Calculated properties

crystal	case	method	remark	result
H-covered Si(001)-2×1 with unrebonded SB steps	reaction Si2H6(g) + H* → Si2H5* + H2(g) (exchange with a surface group; the molecule's Si atom gives one of its own H atoms to the leaving group, and takes the surface's) at a surface Si atom at a step's edge, in-plane supercell area 4.73 nm²	r2SCAN+rVV10	not checked against measurements	surface reaction barrier from the adsorbed reactant, E_act 2.11 eV; transition state energy with respect to the isolated reactants 1.80 eV; reverse activation barrier measured from the adsorbed final state 1.95 eV; overall reaction barrier, maximum energy rise from any state to a subsequent state, including product desorption 2.11 eV
SiO2(101) (α-cristobalite, 4.9 F/nm²)	etch step (*O)2SiF2 + HF(g) + HF(g) → (*O)SiF3 + *OH + HF(g) (HF breaking the Si-O back bond, with a second HF as the proton's relay; once the site has reacted with 1 HF), A_cell = 1.63 nm²	HSE06-D3(BJ)//r2SCAN+rVV10	r2SCAN+rVV10 missed its lab check on barriers	E(TS) − E(adsorbed reactants) 1.00 eV; barrier height relative to the separated reactants 0.44 eV; E(TS) − E(adsorbed products) 0.79 eV
(001)-oriented Si with an otherwise H-saturated 2×1 surface reconstruction	reaction SnH3* + H* → SnH2* + H2(g) (elimination from an adsorbed fragment; the group's H leaves with the other site's H) at the two atoms of one dimer (Ge-SnH3 and Ge-H), A_cell = 2.36 nm²	HSE06-D3(BJ)//r2SCAN+rVV10	not checked against measurements	reaction barrier 1.70 eV
H/Ge(111)	reaction SiHCl3(g) + H* → SiHCl2* + HCl(g) (exchange with a surface group; the two bonds swap partners) at a surface Ge atom, in-plane supercell area 1.25 nm²	r2SCAN+rVV10	not checked against measurements	surface reaction barrier from the adsorbed reactant, E_act 1.98 eV; transition state energy with respect to the isolated reactants 1.74 eV; reverse activation barrier measured from the adsorbed final state 1.46 eV; overall reaction barrier, maximum energy rise from any state to a subsequent state, including product desorption 1.98 eV
β-Si3N4(0001) surface with OH and NH densities of 6.0 and 6.0 nm⁻², respectively	reaction O-H* + Hf(NMe2)4 → O-Hf(NMe2)3* + HNMe2 (Hf(NMe2)4 = tetrakis(dimethylamido)hafnium), in-plane cell area 1.50 nm²	optB88-vdW//r2SCAN+rVV10	r2SCAN+rVV10 missed its lab check on barriers; a lower path may exist; the slab has a lower form	E_TS − E_IS, with the adsorbed state as initial state (IS) 0.05 eV; TS energy relative to separated reactants -1.14 eV
W (110), bare	reaction C4H10N* → C4H9* + HN* at a full inhibitor layer of butylamine (bound by BuNH2 → C4H10N* + ½ H2; 6.1 per nm²), in-plane cell area 1.48 nm²	RPBE//r2SCAN+rVV10	r2SCAN+rVV10 missed its lab check on layers' densities and losses	energy barrier to reaction 1.38 eV